When the band of the bend of SiH bonded to three Si (the lower in wavenumber of 2 such; one mode per cell) at the reacting site after the step BH3(g) → BH2* + H* (at neighbouring atoms of two dimers in one row (bare Si and bare Si)) on otherwise H-covered Si(001)-2×1 (2.4 nm² cell) is calculated with DFT (PBEsol) (remark: the product may have lower forms), the harmonic wavenumber is 572 cm-1.